DFT results

## a-InGaZnO₄ obtained at a quenching rate of 270 K ps⁻¹, O atom (bonded to 2 Ga and 1 Zn; 3.44 Å from the defect) at an O vacancy holding two H (charge 0; as two H on metals; the missing O was bonded to 2 In, 1 Ga and 1 Zn; nearest metals Ga at 1.8 Å, In at 2.2 Å, In at 2.3 Å, Zn at 2.3 Å and In at 3.6 Å)
HSE06 on r2SCAN geometries results
remark: such values missed their lab check; a learned potential made the glass
¹⁷O quadrupole coupling C_Q (eQV_zz/h): 5.56 MHz